Calculated properties

compound	case	functional	remark	result
clean β-Si<sub>3</sub>N<sub>4</sub>(0001) surface	surface Si atom (bonded to 4 N; 0.3 Å below the adsorbate-free surface's top heavy atom) beside reacted MoF6 (split into F3Mo (on N) and 3 × F (on Si)), areal coverage of 0.67 per square nanometer	r2SCAN ΔSCF on r2SCAN+rVV10 geometries	its lab check passed, but had no case like this; the surface is metastable, as it has a lower form; other products may be lower	core-level Si 2p3/2 binding energy (from the vacuum level of the adsorbate-free surface, calibrated to one measured line) 107.42 eV; core-level Si 2p3/2 binding-energy shift (relative to the substrate's own line) 0.61 eV; initial-state part of the Si 2p3/2 shift (relative to the substrate's own line) 0.62 eV; final-state (screening) part of the Si 2p3/2 shift (relative to the substrate's own line) -0.01 eV
bare Si(111), with adatoms and rest atoms (2×2)	surface Si atom (bonded to 2 Si, and to In of the adsorbate; 0.8 Å above the adsorbate-free surface's top heavy atom) beside reacted InMe3 (split into CH3In (on Si) and 2 × CH3 (on Si)), coverage 0.65 per nm²	HSE06 ΔSCF on r2SCAN+rVV10 geometries	its lab check passed, but had no case like this; the real surface's full reconstruction is left out; other products may be lower	core-level Si 2p3/2 binding energy (from the vacuum level of the adsorbate-free surface, calibrated to one measured line) 103.46 eV; core-level Si 2p3/2 binding-energy shift (relative to the substrate's own line) -0.64 eV
bare, unpassivated NiSi(010) (space group No. 62, Pnma setting, b shortest)	surface Si atom (bonded to 4 Ni and Si, and to Cl and W of the adsorbate; 0.1 Å above the adsorbate-free surface's top heavy atom) beside intact adsorbed WCl5, areal coverage of 0.89 per square nanometer	PBEsol ΔSCF on r2SCAN+rVV10 geometries	its lab check passed, but had no case like this; the thin slab distorts; the surface is metastable, as it has a lower form; at best metastable, as a reacted form is lower	core-level Si 2p3/2 binding energy (from the Fermi level, calibrated to one measured line) 100.15 eV; core-level Si 2p3/2 binding-energy shift (relative to the substrate's own line) 0.38 eV
hydroxylated (-111) face of monoclinic-phase HfO<sub>2</sub> bearing 2.3 terminal and 2.3 bridging OH groups per square nanometer	Si atom (bonded to 2 H and 2 N, and to O of the surface) of intact adsorbed SiH2(NMe2)2, areal coverage of 0.76 per square nanometer	r2SCAN ΔSCF on r2SCAN+rVV10 geometries	its lab check passed, but had no case like this; a bond of the surface opens	core-level Si 2p3/2 binding energy (from the vacuum level of the adsorbate-free surface, calibrated to one measured line) 106.16 eV
(101)-oriented α-cristobalite SiO<sub>2</sub> with surface concentrations of 2.4 × 10¹⁴ OSi(CH3)3/cm² and 2.4 × 10¹⁴ OH/cm²	Si atom (in F2Si; bonded to 2 F, and to C and Si of the surface) of reacted SiF2 (turned into CH3F2Si (with CH3 from the slab, on Si)), areal coverage of 0.61 per square nanometer	r2SCAN ΔSCF on r2SCAN+rVV10 geometries	its lab check passed, but had no case like this; one of several forms of this termination; other products may be lower	core-level Si 2p3/2 binding energy (from the vacuum level of the adsorbate-free surface, calibrated to one measured line) 106.98 eV; core-level Si 2p3/2 binding-energy shift (relative to the substrate's own line) -0.87 eV; initial-state part of the Si 2p3/2 shift (relative to the substrate's own line) -0.67 eV; final-state (screening) part of the Si 2p3/2 shift (relative to the substrate's own line) -0.20 eV
dimer-reconstructed Si<sub>0.5</sub>Ge<sub>0.5</sub>(100) bearing OH on Si and H on Ge in all dimers, in an alternating left-right pattern along the row	Si atom (in H2ISi; bonded to 2 H and I, and to Ge of the surface) of reacted SiH2I2 (split into H2ISi (on Ge) and I (on Si)), areal coverage of 0.82 per square nanometer	PBEsol ΔSCF on r2SCAN+rVV10 geometries	its lab check passed, but had no case like this; one random arrangement of the alloy; other products may be lower	core-level Si 2p3/2 binding energy (from the vacuum level of the adsorbate-free surface, calibrated to one measured line) 105.19 eV; core-level Si 2p3/2 binding-energy shift (relative to the substrate's own line) 1.43 eV
OH-terminated GaN(0001) with H<sub>2</sub>O replacing OH on one in four of the top Ga atoms	Si atom (in SiH3; bonded to 3 H, and to O of the surface) of the adsorbed product of the step O-H* + SiH3(NiPr2) → O-SiH3* + HNiPr2, areal coverage of 0.95 per square nanometer	r2SCAN ΔSCF on r2SCAN+rVV10 geometries	its lab check passed, but had no case like this; the slab has an unscreened polarization field; the surface is metastable, as it has a lower form; the slab's own field lowers the top's lines by roughly 0.2 eV against the substrate's; the product may have lower forms	core-level Si 2p3/2 binding energy (from the vacuum level of the adsorbate-free surface, calibrated to one measured line) 105.82 eV